Computed values

With DFT-r2SCAN, we obtain for the Zr$_{3}$MgN (111) surface in Pm$\bar{3}$m, no. 221 (terminated by N over MgZr$_{3}$ and, on the other side, terminated by MgZr$_{3}$ over N) a surface energy γ̄ (mean of top and bottom surfaces) of 1.91 J m⁻² and an average isotropic surface stress (positive = tensile) of 0.1 N/m. With r2SCAN with HSE06 band edges, we obtain for O vacancy in Bi6O8S in R-3 (site 6c at 0 0 0.4) (remark: further charges may be stable; The perfect crystal gains by a distortion that a defect or a carrier set off in another calculation, so it is probably unstable at 0 K, and these numbers are for the undistorted form) a (+2/0) transition level above the valence band of 2.37 eV and a (+2/0) transition level below the conduction band of 0.53 eV. Calculations on a self-trapped hole (STH) in Nb$_{3}$KO$_{8}$ in Cmcm, no. 63 with DFT-r2SCAN yield a stabilisation energy of the self-trapped state of 0.75 eV, an energy level above the valence band maximum of 1.91 eV, a lattice distortion energy of 1.16 eV and a migration barrier of 0.21 eV. Calculations on nickel hopping between interstitial positions in monoclinic HfO$_{2}$ (doubly positive) with DFT-r2SCAN (remark: At the highest saddle the closed shell isn't the lowest electronic state; If the spin changes on the way, to 2 unpaired electrons, the barrier in r2SCAN could be as low as 3.27 eV; If the spin changes on the way, to 2 unpaired electrons, the barrier in HSE06 could be as low as 3.10 eV) yield an E$_{m}$ in the (1 0 0) plane of 3.84 eV and an upper bound on the 3D migration barrier of 4.18 eV. With DFT-HSE06, we obtain for the (110) surface of spinel MnFe2O4 in Fd-3m (ending in half a plane of Fe over O, from the bulk band edges) an IP of 6.05 eV. Calculations on the CaN$_{2}$ (110) surface in I4/mmm, no. 139 (terminated by CaN$_{2}$ over CaN$_{2}$) with DFT-r2SCAN yield an outward shift δz of outer Ca atoms with respect to mid-slab of -0.10 Å and an outward shift δz of outer N atoms with respect to mid-slab of 0.02 Å. Calculations on a pair made of a missing tin atom and indium on the tin site in α-SnO in P4/nmm, no. 129 with DFT-HSE06 (remark: shallow levels aren't counted) yield a maximum stable charge of -1 e and a minimum stable charge of -3 e. With DFT-r2SCAN, we obtain for the rhombohedral YOF (0001) surface (terminated by F over Y) an outward shift δz of outer F atoms with respect to mid-slab of -0.01 Å.